DFT results

Compound & Space group & Theory & Remark & Enthalpy of mixing ΔH_mix from the P2/m end members Pb₂HgSnTe₄ and Pb₂HgSnSe₄ [meV/atom] \\
\hline
Pb₂HgSnTe₂Se₂ & P2/m & PET-MAD-S 1.6 (machine-learned potential) & doubtful: the cell and its end members may not have kept one structure & 8.080 \\